First-principles data

Q: What does r2SCAN give for dysprosium ruthenium telluride (Dy4RuTe) (space group Pnma)?
A: The bulk modulus B is 62 GPa.

Q: What does r2SCAN give for ThAl3 intermetallic (space group Pm-3m)?
A: The elastic shear modulus is 52 GPa and the Young's modulus (Y) is 129 GPa.

Q: What does the study of a defect in HSE06 (with r²SCAN's lattice and size correction) give for interstitial H in Ba6Ge2O (space group P21/c)?
A: The E_f(H_i⁺, E_F = E_VBM) from HSE06 referenced to H2(g) is -0.42 eV.

Q: What does r²SCAN+rVV10 give for sodium plumbite (space group P-1)?
A: The lowest antisite pair formation energy is 0.75 eV.

Task: estimate the r²SCAN+rVV10 result for cesium yttrium oxide (CsY3O5) (space group Pnma).
Answer: bulk modulus B 80 GPa

Task: estimate the r2SCAN result for TaMn2Pt9 intermetallic (space group P4/mmm).
Answer: elastic shear modulus 97 GPa and Young's modulus (Y) 257 GPa

Task: estimate the r2SCAN result for the (01-18) facet of scandium oxide (Sc5O2) (space group R-3m) (remark: on (01−18), next to Sc).
Answer: r2SCAN activation energy for CH4 dissociation from the gas phase 0.264 eV, dissociation barrier of adsorbed CH4 (r2SCAN) 0.63 eV, E_TS for CH4 dissociation in r2SCAN 0.26 eV and r2SCAN final-state (FS) energy of CH4 split into neighbouring adsorbates -1.35 eV

Task: estimate the the study of adsorption in HSE06 (starting from r²SCAN's structures) result for ordered Nb3In0.5Al0.5(100) surface (space group Pm-3).
Answer: E_ads(H) from HSE06 -1.067 eV